First-principles data

Calculations on GeO12Si4Sn in C2, #5 with r2SCAN yield an energy of mixing from GeSi2O6 and SnSi2O6 in the C2 structure of 4.223 meV/atom.